Calculations on the (10-10) surface of GdPdTl (space group P-62m) (13.3 Å film) with r²SCAN yield a calculated bandgap of 0.00 eV. Calculations on B substituting for N (next to 2 Ti and 4 Zr) in HfZr4TiN6 (space group Pm) (1 in 12) with MACE-MPA-0 (machine-learned potential) yield an energy of substitution of 1.56 eV. With SOGGA11, we obtain for N substituting for O (next to 1 Mo and 2 Ni) in wolframite-type NiMoO4 (space group P2/c) (1 in 16) (remark: not the ground state) a net spin magnetic moment per cell of 7 μ_B and a maximum local spin moment of 1.469 μ_B. Calculations on substitutional rhenium on the aluminum site (next to 1 N) in Al$_{6}$C$_{3}$N$_{2}$ (space group No. 166) (on 1 of 24 sublattice sites) with mBEEF (remark: doubtful: it includes the strain energy of another functional's geometry) yield an energy of substitution of 4.82 eV.